Calculated properties

crystal; system; functional; calculated min. direct gap [eV]; experiment
ilmenite NaSbO3; (10-11)-oriented surface, 18.0 Å film; r2SCAN; 2.259; bulk NaSbO3 (ilmenite, R-3): band gap 3.6 eV